Simulation summary

formula & system & method & remark & result \\
\hline
Pt(001) on BN(0001) (layered boron nitride structure) & - & r²SCAN+rVV10 & - & interfacial spacing d 3.13 angstrom \\
WB2 on a Ge(001) substrate & - & r2SCAN meta-GGA & - & interfacial energy 1.79 J/m^2 \\
Pd(111) on Ta-ended TaN(0001) (tungsten carbide structure) & - & r²SCAN+rVV10 & - & interfacial spacing d 2.24 angstrom \\
hexagonal Co(0001) on top of CdCl2(0001) & - & r²SCAN+rVV10 & - & minimum interfacial distance 2.67 angstrom; interface dipole Δ 0.82 eV \\
ErSi on a Ga2AsP(001) substrate & - & r2SCAN meta-GGA & - & interfacial energy -0.84 J/m^2 \\
crystalline Ir3Zn/a-HfO2 interface, with 2 interfacial O atoms per nm² & - & r2SCAN meta-GGA & a learned potential made the glass & Φ_m of the separated electrode 5.677 eV; work of adhesion W_ad for rigid separation 1.741 J/m^2 \\
LaMg(100) on top of TaC(100) & - & r²SCAN+rVV10 & - & interface separation energy 1.94 J/m^2; minimum interfacial distance 2.60 angstrom; contact potential difference -1.07 eV \\
SiO2(amorphous)/HfO2(largely crystalline) with a layer of 50% Li–50% Sc mixed oxide & - & r2SCAN meta-GGA & a learned potential made the glass & ΔV_th -0.654 V; change in thickness on adding the layer 1.522 angstrom; energy relative to the crystalline oxide, normalised per cation -0.225 eV \\
Pb0.5Ba0.5SnO3/LaInO3 interface, strained to LaInO3 (001) & - & a dielectric-dependent hybrid with spin–orbit coupling & this method failed a lab check: barrier for electrons & conduction band offset ΔE_c (positive if lower in Pb0.5Ba0.5SnO3) 1.932 eV \\
CdZnTe2(112) [zincblende (110)]/CuAlTe2(110) heterojunction & - & r²SCAN+rVV10 & not checked against measurements & valence band offset ΔE_v (positive if lower in CuAlTe2) -0.38 eV; conduction band offset ΔE_c (positive if lower in CuAlTe2) -0.83 eV \\
Lu5Si3 on an AlN(0001) substrate & - & r²SCAN with HSE06 band edges & this method failed its lab check & electron barrier height 1.91 eV; hole barrier height 3.70 eV \\
crystalline W3Au on amorphous Al2O3 & - & r2SCAN meta-GGA & a learned potential made the glass; this method failed its lab check & effective work function (EWF) 4.614 eV \\
O as an interstitial at the interface of C49-TiSi2(010) on Si(001) & 1.69×10¹⁴ per cm² & HSE06 hybrid DFT & another sort of site lies lower; the contact is strongly strained; an idealized interface; the same calculation in r2SCAN failed its lab check & interstitial site energy in the bulk-like region of Si, referenced to the main interfacial site 0.84 eV; ΔE (interface interstitial minus main interface site) 0.00 eV; ΔE for the interstitial in bulk C49-TiSi2 vs. the main interface site 3.28 eV \\
largely disordered La3Pt/a-ZrO2 interface, with 2 interfacial O atoms per nm² & - & r2SCAN meta-GGA & a learned potential made the glass; this method failed its lab check & effective work function (EWF) 3.454 eV \\
P63/m Si3N4(10-10) on P-3m1 Ge2Sb2Te5(0001) & - & r²SCAN+rVV10 with HSE06 band edges & - & valence band offset ΔE_v (positive if lower in Ge2Sb2Te5) -1.85 eV; conduction band offset ΔE_c (positive if lower in Ge2Sb2Te5) 3.60 eV \\
BL As2S3 & - & r²SCAN+rVV10 & this method failed a lab check: work of separation & separation work 0.264 J/m^2 \\